Simulation summary

Q: What does optB88-vdW//r²SCAN+rVV10 give for the reaction O-H* + Ru(EtCp)(dmpd) → O-Ru(dmpd)* + EtCpH (Ru(EtCp)(dmpd) = (2,4-dimethylpentadienyl)(ethylcyclopentadienyl)ruthenium) on amorphous SiO₂ with 4.1 OH/nm² (1.45 nm² surface unit cell) (remark: r2SCAN+rVV10 missed its lab check on barriers; an approximate top, which may be no true saddle; one patch of a glass that a learned potential made; the saddle may be that of another motion; the slab has a lower form)?
A: The activation barrier from the adsorbed state is 1.18 eV and the apparent barrier (transition state vs. separated reactants) is -0.26 eV.

Q: What does r²SCAN+rVV10 give for the reaction Ru(EtCp)(NC4H4) → C11H12NRu* + H* (by C-H scission; Ru(EtCp)(NC4H4) = (ethylcyclopentadienyl)(pyrrolyl)ruthenium) on clean Cu(111) (0.88 nm² surface unit cell) (remark: this method missed its lab check on barriers; a lower, reacted state exists; crowded by its periodic images)?
A: The activation barrier from the adsorbed state is 1.58 eV.

Q: What does HSE06-D3(BJ)//r²SCAN+rVV10 give for the reaction GeCl4(g) → GeCl3* + Cl* (dissociative adsorption) at two neighbouring rebonded atoms at a step's foot (bare Si and bare Si) on Si(001)-(2×1):H surface with SB steps of the rebonded type, bare only at the reaction site (surface cell area 4.73 nm²) (remark: r2SCAN+rVV10 missed its lab check on barriers; a lower path may exist)?
A: The activation energy from the adsorbed state is 0.09 eV, the apparent activation energy (TS relative to the separated reactants) is -0.50 eV, the barrier for the reverse reaction is 3.12 eV and the energetic span of the reaction path (largest rise from any state to a later one) is 0.09 eV.

Task: estimate the r²SCAN+rVV10 result for the reaction SiHCl(g) → SiHCl* (addition to dangling bonds; one Si atom bonds to the bare site) at a bare Si atom at a step's edge on 4H-polytype SiC, (0001̄) surface with bilayer steps, remaining dangling bonds terminated by H (Si-H at a neighbouring site, 2.62 nm² periodic surface cell) (remark: this method missed its lab check on barriers; no saddle was found).
Answer: E_a from the start of the path 0.00 eV

Task: estimate the r²SCAN+rVV10 result for the reaction N-H* + Hf(OtBu)4 → N-Hf(OtBu)3* + tBuOH (Hf(OtBu)4 = tetrakis(tert-butoxo)hafnium) on AlN(0001) fully covered by NH₂ and NH₃ in a 3:1 ratio, one per top Al site (1.00 nm² surface unit cell) (remark: this method missed its lab check on barriers; crowded by its periodic images; the polar slab has an unscreened field).
Answer: activation barrier from the adsorbed state 1.10 eV and apparent barrier (transition state vs. separated reactants) -0.03 eV

Q: What does r²SCAN+rVV10 give for the reaction [CH3O]* + Ru(tmm)(CO)3 → [CH3O]Ru(tmm)(CO)2* + CO (Ru(tmm)(CO)3 = tricarbonyl(trimethylenemethane)ruthenium) at a full inhibitor layer of trimethoxy(propyl)silane (bound by Si(nPr)(OMe)3 → SiC5H13O2* + CH3O*; 1.7 per nm²) on clean TiN (100) facet (1.78 nm² surface unit cell) (remark: not checked against measurements; from a constrained structure, not a true saddle; its electronic state is in doubt; the constraint may raise the top)?
A: The activation barrier from the adsorbed state is 2.25 eV.

Q: What does RPBE//r²SCAN+rVV10 give for the reaction O-H* + AlBr3 → O-AlBr2* + HBr (first ligand exchange) on α-phase Al₂O₃(0001) surface after hydroxylation, with an areal density of bridging OH of 15.3 nm⁻² (surface cell area 1.37 nm²) (remark: r2SCAN+rVV10 missed its lab check on barriers)?
A: The activation energy from the adsorbed state is 1.09 eV, the apparent activation energy (TS relative to the separated reactants) is -0.16 eV, the reverse barrier from the adsorbed products is 0.63 eV and the E_a,overall incl. desorption (largest energy increase from any state to a later one) is 1.09 eV.

Q: What does r²SCAN+rVV10 give for the reaction Ru(dmbd)(CO)3 → Ru(dmbd)(CO)2* + CO* (dissociative adsorption; dmbd = 2,3-dimethylbutadiene) on Pt(111), with a quarter layer of O in fcc hollows (2×2) (surface cell area 1.07 nm²) (remark: this method missed its lab check on barriers; a barrierless path may exist)?
A: The activation energy from the adsorbed state is 0.24 eV, the apparent activation energy (TS relative to the separated reactants) is -1.48 eV, the barrier for the reverse reaction is 0.93 eV and the energetic span of the reaction path (largest rise from any state to a later one) is 0.24 eV.

Task: estimate the optB88-vdW//r²SCAN+rVV10 result for the reaction SiPh(OMe)3 → SiPh(OMe)2* + OMe* (SiPh(OMe)3 = trimethoxy(phenyl)silane) on bare Mo(110) (1.12 nm² cell) (remark: r2SCAN+rVV10 missed its lab check on barriers; crowded by its periodic images).
Answer: activation barrier from the adsorbed state 0.51 eV and apparent barrier (transition state vs. separated reactants) -3.30 eV

Q: What does r²SCAN+rVV10 give for the reaction Si-O + H2O → Si-OH + H-O of one molecule with one Si-O bond in FSG (SiOF) with 7 at.% F (modeled as Si₃₆F₈O₆₈) (reaction at the bond whose TS lies lowest of those examined) (remark: barely checked against measurements; the glass is a bond-switching model; probably about 0.2 eV too low, to judge by coupled cluster on molecules)?
A: The activation energy E_a from the lowest-energy pre-reaction state at the bond is 0.89 eV.

Task: estimate the HSE06-D3(BJ)//r²SCAN+rVV10 result for the reaction C4H10O3P* + H2O → BuPO3H2 + OH* at a full inhibitor layer of butylphosphonic acid (bound by BuPO3H2 + OH* → PC4H10O3* + H2O; 3.4 per nm²) on amorphous TiO2 with 4.1 OH per nm² (1.46 nm² cell) (remark: r2SCAN+rVV10 missed its lab check on layers' densities and losses; an unconfirmed saddle; one patch of a glass that a learned potential made; the products lie above the transition state; the saddle covers only an earlier part of the step; the saddle covers only part of the step; the top comes before the co-reactant splits).
Answer: activation barrier from the adsorbed state 0.74 eV and apparent barrier (transition state vs. separated reactants) 0.14 eV

Task: estimate the rev-vdW-DF2//r²SCAN+rVV10 result for the reaction SiH4(g) → SiH3* + H* (dissociative adsorption) at two bonded surface atoms (bare Ge and bare Ge) on otherwise H-covered Ge(110) (1.36 nm² cell) (remark: r2SCAN+rVV10 missed its lab check on barriers).
Answer: activation energy from the adsorbed state 0.87 eV, apparent activation energy (TS relative to the separated reactants) 0.63 eV, barrier for the reverse reaction 1.82 eV and energetic span of the reaction path (largest rise from any state to a later one) 0.87 eV

Q: What does rev-vdW-DF2//r²SCAN+rVV10 give for the reaction N-H* + SiMe3(NMe2) → N-SiMe3* + HNMe2 (SiMe3(NMe2) = (dimethylamino)trimethylsilane) on a-Si₃N₄ with 4.3 NH₂/nm² and 4.3 NH/nm² (1.16 nm² surface unit cell) (remark: r2SCAN+rVV10 missed its lab check on barriers; its edge-sharing tetrahedra may be unusually reactive; one patch of a glass that a learned potential made; the slab has a lower form)?
A: The activation barrier from the adsorbed state is 1.32 eV and the apparent barrier (transition state vs. separated reactants) is 0.69 eV.

Q: What does RPBE//r²SCAN+rVV10 give for the reaction O-H* + InMe3 → O-InMe2* + CH4 (first ligand exchange) on hydroxylated monoclinic HfO2(001), with 7.6 bridging OH per nm² (1.06 nm² cell) (remark: r2SCAN+rVV10 missed its lab check on barriers)?
A: The activation energy from the adsorbed state is 0.58 eV, the ΔE‡ relative to separated reactants is 0.77 eV, the reverse barrier from the adsorbed products is 1.62 eV and the overall ΔE‡ including the desorption step (greatest rise from any state to any that follows it) is 0.77 eV.

Q: What does r²SCAN+rVV10 give for the reaction Ru(EtCp)2 → Ru(EtCp)* + EtCp* (Ru(EtCp)2 = bis(ethylcyclopentadienyl)ruthenium) on amorphous Ta2O5 with 4.7 OH per nm² (1.27 nm² cell) (remark: this method missed its lab check on barriers; a lower path may exist; one patch of a glass that a learned potential made; the slab has a lower form)?
A: The activation barrier from the adsorbed state is 3.00 eV and the apparent barrier (transition state vs. separated reactants) is 1.60 eV.

Q: What does r²SCAN+rVV10 give for the reaction PC4H11O3* + PC4H10O3* → P2C8H19O5* + H2O* at a full inhibitor layer of butylphosphonic acid (bound by BuPO3H2 → PC4H10O3* + ½ H2; 5.7 per nm²) on clean Ru(0001) (1.57 nm² surface unit cell) (remark: this method missed its lab check on layers' densities and losses; a lower path may exist; other bonds change too)?
A: The activation barrier is 1.63 eV.

Task: estimate the rev-vdW-DF2//r²SCAN+rVV10 result for the etch step (*NH)2(*O)Si(OH) + HF(g) → (*NH)(*O)SiF(OH) + *NH2 (HF breaking the Si-N back bond) on a-Si₂N₂O with coverages of 1.7 nm⁻² for NH₂, 3.4 nm⁻² for OH and 3.4 nm⁻² for NH (Si site with initial bond lengths Si-O 1.62, 1.66 Å and Si-N 1.70, 1.73 Å, breaking the 1.73 Å bond, 1.18 nm² cell) (remark: r2SCAN+rVV10 missed its lab check on barriers; a higher saddle may lie on the way; its edge-sharing tetrahedra may be unusually reactive; one patch of a glass that a learned potential made; one site of one small amorphous model; the surface is metastable, as it has a lower form).
Answer: activation energy from the adsorbed state 0.96 eV, E(TS) − E(separated reactants) 0.14 eV and reverse activation barrier 1.02 eV

Task: estimate the optB88-vdW//r²SCAN+rVV10 result for the reaction MoCl5 → MoCl5* (between the inhibitors) at a full inhibitor layer of C6H6 (bound by C6H6 → C6H5* + ½ H2; 2.7 per nm²) on clean W(110) (1.48 nm² surface unit cell) (remark: not checked against measurements; the adsorbed precursor is ionized, so this holds only at about one per cell; the inhibitors move aside, over an unknown barrier; the top may be a constrained point on the way into the layer).
Answer: activation barrier from the adsorbed state 1.74 eV

Task: estimate the ωB97M-V//r²SCAN+rVV10 result for the reaction SiH2CH3* + H* → SiH2* + CH4(g) (elimination from an adsorbed fragment; the group's CH3 leaves with the other site's H) at neighbouring atoms of two dimers in one row (Ge-SiH2CH3 and Ge-H) on 2×1-reconstructed Si(001), otherwise H-terminated (surface cell area 2.36 nm²) (remark: not checked against measurements).
Answer: activation energy 2.76 eV

Task: estimate the HSE06-D3(BJ)//r²SCAN+rVV10 result for the ligand transfer F* + AlCl(CH3)2 → Cl* + AlF(CH3)2, which hands Cl to the added Hf atom (originally bonded to 6 F) on HfF₄(100) with one added HfF₄ unit (surface unit cell of 1.52 nm²) (remark: r2SCAN+rVV10 missed its lab check on barriers; a barrierless path may exist; a higher saddle may lie on the way; a lower path may exist).
Answer: activation energy from the adsorbed state 0.35 eV, energy of the transition state relative to the isolated reactants -1.31 eV, reverse barrier from the adsorbed products 0.59 eV and E_a,overall (largest rise from any state to a later one, incl. desorption) 1.94 eV